Computed values

When interstitial F solute at the symmetric tilt grain boundary of C11b WSi2 with boundary plane (114) and tilt axis [1-10] (preferred segregation site, areal solute density 1/0.82 nm⁻²) is calculated with r²SCAN, the shortest F-Si distance from the solute is 1.64 Å, the Bader charge of the F solute is -0.95 e and the Voronoi volume of the F solute is 12.1 Å³. When the (101) twin boundary in MnP-type NiSi with interstitial F (preferred segregation site, areal solute density 1/1.01 nm⁻²) is calculated with r²SCAN, the shortest F-Si distance from the solute is 1.74 Å, the shortest F-Ni distance from the solute is 2.00 Å, the Bader charge of the F solute is -0.90 e and the Voronoi volume of the F solute is 13.7 Å³.